First-principles data

rSCAN predicts that Sc3BiSe2 in #71 (remark: doubtful: it includes the strain energy of another functional's geometry) has an enthalpy of formation of -1.44 eV/atom. HSE gives V2AlN in #194 an enthalpy of formation of -0.86 eV/atom. RPA@r2SCAN gives Ti4AuAsC2 in #187 an enthalpy of formation of -0.79 eV/atom. DFT-LDA gives Sr3Mg2Ag2As4 in P-3m1 (remark: doubtful: it includes the strain energy of another functional's geometry) an enthalpy of formation of -0.89 eV/atom. SCAN+rVV10 gives Mg2HgZnS4 in #121 (remark: doubtful: it includes the strain energy of another functional's geometry) an enthalpy of formation of -1.13 eV/atom. GGA-PBEsol gives NaLi2AcSb2 in #164 an enthalpy of formation of -0.83 eV/atom. r²SCAN predicts that PdPt6 in #166 has an enthalpy of formation of 0.07 eV/atom. DFT-LDA gives C5H12Te4 in #82 (remark: doubtful: it includes the strain energy of another functional's geometry) an enthalpy of formation of 0.06 eV/atom. MS-PBEl predicts that In5BiS9 in #8 (remark: doubtful: it includes the strain energy of another functional's geometry) has an enthalpy of formation of -0.44 eV/atom. GGA-PBEsol predicts that La3Mg5ScGa6 in #22 has an enthalpy of formation of -0.46 eV/atom. DFT-LDA predicts that Ag3HfRh8 in #156 (remark: doubtful: it includes the strain energy of another functional's geometry) has an enthalpy of formation of 0.02 eV/atom. PET-OMat-S (machine-learned potential) predicts that Fe6IrSi in R-3m has an enthalpy of formation of -0.15 eV/atom. MS-B86bl predicts that Nb3CrC2N2 in #156 (remark: doubtful: it includes the strain energy of another functional's geometry) has an enthalpy of formation of -0.53 eV/atom. MACE-MPA-0 (machine-learned potential) gives HfSnS4 in C2/m (remark: doubtful: it includes the strain energy of another functional's geometry) an enthalpy of formation of -0.93 eV/atom. r²SCAN predicts that RuAgCo in Pmm2 has an enthalpy of formation of 0.41 eV/atom. PET-OMAD-S (machine-learned potential) predicts that Pd10CdGaAs2 in #47 has an enthalpy of formation of -0.45 eV/atom.